CsFeO2 (space group Cmce), transition: Néel; r²SCAN linear response; Curie-Weiss temperature by linear response -1351 K; magnon bandwidth by linear response 151 meV; magnon speed by linear response 58.0 km/s
Mn2Fe2Ge (space group I4/mmm), transition: Néel; PBE linear response; Curie-Weiss temperature by linear response -179 K; magnon bandwidth by linear response 754 meV; magnon speed by linear response 21.2 km/s
MnCuP (space group F-43m); r²SCAN linear response; Curie-Weiss temperature by linear response -1755 K
Ba3FeOsO7 (space group I4mm), transition: Néel; r²SCAN linear response; Curie-Weiss temperature by linear response -671 K; magnon bandwidth by linear response 176 meV; magnon speed by linear response 46.7 km/s
Mn2CrHf2N5 (space group R3m), transition: Néel; r²SCAN linear response; Curie-Weiss temperature by linear response -1663 K
TiBrCl2 (space group Cmcm); r²SCAN linear response; Curie-Weiss temperature by linear response -482 K
rock-salt MnSe, transition: Néel; PBE linear response; Curie-Weiss temperature by linear response -566 K; magnon bandwidth by linear response 32 meV; magnon speed by linear response 16.9 km/s [measured: Curie-Weiss temperature = -360 K]
Ba3Mn2Ni4P6 (space group I4/mmm), transition: Néel; PBE linear response; Curie-Weiss temperature by linear response -2225 K